Calculated properties

compound, space group, system, functional, remark, result
monoclinic InAl2Ga3Se5S, Cm, -, rev-vdW-DF2, -, mean atomic volume 25 Å³ per atom
hexagonal SrPt2Ge(10-10) slab, P63/mmc, 3.8 Å thick film, PBEsol, doubtful, electronic DOS in a window of about ±0.2 eV centered on the Fermi energy 0.882 states/eV per atom